First-principles data

Compound & Space group & Method & Calculated band gap [eV] \\
\hline
Zn$_{2}$CdIn$_{3}$P$_{3}$Se$_{3}$ & #8 & GW (G0W0@PBEsol) & 1.40 \\